DFT results

r²SCAN gives oxygen vacancy (V_O) in amorphous indium gallium zinc oxide with In:Ga:Zn = 2:1:2 (averaged over O sites with 1 In + 2 Ga neighbours) (remark: a learned potential made the glass; not checked against measurements) a relative site energy versus the average O site (q = +2) of 0.05 eV.
transition-state theory on ωB97M(2)//PBE0-D3(BJ) gives the gas-phase reaction AlMe2(NEt2) → AlHMe2 + EtN=CHMe (remark: not checked against measurements; the saddle lies below the separated products) a log10 k∞ (s⁻¹) at 200 °C of -3.4, a log10 k∞ (s⁻¹) at 300 °C of -0.5 and a log10 k∞ (s⁻¹) at 400 °C of 1.6.
scalar-relativistic r2SCAN predicts that an isolated neutral S–V atom pair (lowest-energy electronic solution found) has an energy difference ΔE between the second-lowest and lowest electronic configurations found at a separation of 0.9 Å of 0.44 eV, an energy difference ΔE between the second-lowest and lowest electronic configurations found at a separation of 1 Å of 0.19 eV, an energy difference ΔE between the second-lowest and lowest electronic configurations found at a separation of 1.1 Å of 0.03 eV, an energy difference ΔE between the second-lowest and lowest electronic configurations found at a separation of 1.2 Å of 0.01 eV, an energy difference ΔE between the second-lowest and lowest electronic configurations found at a separation of 1.3 Å of 0.04 eV and an energy difference ΔE between the second-lowest and lowest electronic configurations found at a separation of 1.4 Å of 0.06 eV.
transition-state theory on optB88-vdW//r2SCAN+rVV10 gives the reaction O-H* + MoCl5 → O-MoCl4* + HCl at a full inhibitor layer of aniline (bound by aniline + OH* → C6H6N* + H2O; 2.3 per nm²), less one molecule per cell, on hydroxylated (-111) surface of monoclinic ZrO2, with 4.5 bridging OH groups per nm² (10 Pa gas pressure, 1.33 nm² cell) (remark: not checked against measurements; with estimated vibrations) an Arrhenius activation energy for product desorption into the gas phase at 400 °C of 0.42 eV and a log10 k_des (k_des in s⁻¹) for the gaseous product at 400 °C of 12.3.
PBEsol gives polar orthorhombic (Pca21) HfO2 with Al on 6.25% of the cation sites and compensating vacancies on 1.56% of the O sites, with the dopants filling adjacent cation planes in turn, normal to the polar phase's b axis (unclamped Hf30Al2O63 supercell, homogeneous polarization inversion that interconverts the polar and nonpolar layers) (remark: not checked against measurements; another path to the same state is lower) a ferroelectric switching barrier of 62.4 meV per formula unit.
scalar-relativistic ωB97M-V gives an isolated neutral Be–Pt atom pair (ΔE = E_pair − ΣE_atom, lowest electronic state identified) (remark: not checked against measurements) an interatomic potential energy U(r) at r = 0.15 Å of 9052.8 eV, an interatomic potential energy U(r) at r = 0.2 Å of 4996.4 eV, an interatomic potential energy U(r) at r = 0.25 Å of 3060.3 eV, an interatomic potential energy U(r) at r = 0.3 Å of 2010.5 eV, an interatomic potential energy U(r) at r = 0.35 Å of 1371.1 eV and an interatomic potential energy U(r) at r = 0.4 Å of 957.4 eV.
CCSD(T)//ωB97X-D3(BJ) predicts that the gas-phase dissociative ionization e⁻ + NsBu2 → CH3CH2CH(CH3)N⁺ (rearranged) + CH3CHCH2CH3 + 2 e⁻ (parent molecule: di-sec-butylaminyl radical) (remark: not checked against measurements) has a thermochemical threshold Eth(0 K) of 9.48 eV.
CCSD(T)//PBE0-D3(BJ) predicts that the gas-phase reaction SbCl2(OiPr) → SbCl2 + OiPr (remark: not checked against measurements) has an enthalpy of bond dissociation at 298 K of 320.5 kJ/mol.
ωB97M(2)//PBE0-D3(BJ) gives the gas-phase reaction NbF5(CO) → NbF5 + CO (remark: not checked against measurements) an enthalpy of bond dissociation at 298 K of 34.5 kJ/mol.
optB88-vdW//rev-vdW-DF2 predicts that Ru(c-C(CHCH3)CHCHCHCHCH)* → Ru* + c-C(CHCH3)CHCHCHCHCH* on Ru(0001) (remark: the same calculation in rev-vdW-DF2 missed its lab check) has an activation energy from the adsorbed reactant of 0.36 eV.
B2GP-PLYP-D3(BJ)//ωB97X-D3(BJ) predicts that the reaction AsH(NH2)(g) + e⁻ → AsH(g) + NH2⁻(g) (remark: not checked against measurements) has a thermochemical threshold Eth(0 K) of 2.06 eV.
harmonic transition-state theory on r2SCAN+rVV10//rev-vdW-DF2 gives breakdown of CH3NH2 already adsorbed on molybdenum (321) into CH3* and NH2* (remark: the same calculation in rev-vdW-DF2 missed its lab check on barriers) a log10 of the forward rate constant in s⁻¹ at 200 °C of 2.4, a log10 of the forward rate constant in s⁻¹ at 300 °C of 4.3, a log10 of the forward rate constant in s⁻¹ at 400 °C of 5.7, a log10 of the reverse reaction rate per site in s⁻¹ at unit coverages and 300 °C of -14.2 and a log10 of the reactive uptake coefficient per gas-surface collision at T = 300 °C of -0.1.
HSE06 (partly with r2SCAN force constants) + T-matrix and Boltzmann transport predicts that Ni on Sn's site in rutile SnO2 (P42/mnm) (neutral, 1e20 defects/cm³, averaged over directions) (remark: the same calculation in r2SCAN missed its lab check) has a κ_lat at room temperature with the defects modeled as pure mass disorder of 43.6 W/(m K) and a LTC at room temperature with the defect modelled solely by changes in interatomic force constants of 41.5 W/(m K).
ωB97M-V/C-PCM//B3LYP-D4 gives the aqueous cleavage of the Si-Si bond of Si(SiH3)(OH)2-SiH3 (a cluster model of silicon) by water (helped by F⁻) (3 further explicit waters, etchant at 1 mol/L, associative path) (remark: this method missed its lab check) an activation free energy at 25 °C (largest rise from the reactants or any earlier minimum) of 65.9 kJ/mol and a common logarithm of the transition-state theory (TST) rate per bond per second in 1 molar etchant at 25 °C of 1.2.
B2GP-PLYP-D3(BJ)//ωB97X-D3(BJ) gives dissociative electron capture by gaseous GeF(NH2) to give Ge(NH2) + F⁻ (remark: not checked against measurements) a thermochemical threshold Eth(0 K) of 2.14 eV.
PBEsol predicts that polar orthorhombic HfO2 (space group 29) with cation-site Ca at 6.25% and compensating O vacancies on 3.12% of the O sublattice (biaxially strained (-2%) (001) film, one Hf30Ca2O62 special quasi-random supercell, monodomain state, direction 1 the long axis and direction 3 the polar axis, with P measured from fluorite) (remark: not checked against measurements) has an elastic constant C11 of 405 GPa, an elastic constant C22 of 368 GPa, an elastic constant C33 of 399 GPa, an elastic constant C23 of 144 GPa, an elastic constant C13 of 140 GPa and an elastic constant C12 of 188 GPa.
rev-vdW-DF2 gives one Mn atom on free-standing pristine monolayer 1H-NbS2 (where it lands) (remark: the same calculation in r2SCAN+rVV10 missed its lab check) an out-of-plane distance from the center plane of the sheet of 2.29 Å.
harmonic transition-state theory on RPBE//rev-vdW-DF2 gives the elementary step CH2CHCHCH* + * → CHCHCHCH* + H* on C54-TiSi2(111) with Si termination (remark: the surface itself rearranges) a log10 of the forward rate constant in s⁻¹ at 200 °C of 2.4, a log10 of the forward rate constant in s⁻¹ at 300 °C of 4.3, a log10 of the forward rate constant in s⁻¹ at 400 °C of 5.6 and a log10 of the reverse reaction rate per site in s⁻¹ at unit coverages and 300 °C of 5.5.
r2SCAN+rVV10 predicts that tricarbonyl(2,3-dimethylbutadiene)ruthenium adsorbed on Si0.5Ge0.5(100)-(2×1), with one H on each dimer atom (coverage 0.82 × 10¹⁴ cm⁻², molecular state) (remark: one random arrangement of the alloy) has a slab deformation energy of 0.01 eV, a ΔE_def of the adsorbate of 0.01 eV, an adsorbate-slab interaction energy, excluding deformation energies of -0.58 eV and a nonlocal vdW term of the adsorption energy of -0.46 eV.
HSE06 gives HfO2 (polar orthorhombic, Pca2_1) with Zr on 50% of cation sites, dopants filling adjacent cation planes in turn, the planes perpendicular to the orthorhombic c axis of the polar phase (Hf16Zr16O64 supercell, zero stress) a theoretical energy band gap (counting any defect levels) of 5.7 eV.
ωB97X-D3(BJ) predicts that the activated complex in the gas-phase reaction between Si(CH3)3(OCH3) and C6H5OH yielding Si(CH3)3(OC6H5) and CH3OH (singlet path; second reactant: a molecular model of a phenolic hydroxyl; surface modeled: an oxidised carbon mask, or a resist) has an absolute value of the imaginary frequency of 205 cm^-1 and a Hirshfeld charge of the first reactant fragment of 0.11 e.
r²SCAN gives amorphous Ga2O3 with an O vacancy (mean across samples) (remark: a learned potential made the glass; not checked against measurements) a long-range diffusion barrier relative to the most stable site, q = +2 of 1.70 eV.
HSE06 gives the Ga_{Si}–N_{O} pair in alpha-quartz SiO2 (charge +1, spin 1/2, about C1 symmetry, nucleus: O with 1 Si at 1.60 Å and 1 Ga at 1.77 Å, 2.67 Å from the atom with the most spin) a p-projected spin magnetization within the atom's PAW sphere of 0.008 electrons.
a collision-limit estimate on r2SCAN-D4//PBE0-D3(BJ) predicts that the gas-phase reaction SF5 → SF4 + F (remark: not checked against measurements) has a log₁₀ of the upper-bound high-pressure-limit rate coefficient in s⁻¹ at 200 °C of -4.2, a log₁₀ of the upper-bound high-pressure-limit rate coefficient in s⁻¹ at 300 °C of -0.4 and a log₁₀ of the upper-bound high-pressure-limit rate coefficient in s⁻¹ at 400 °C of 2.2.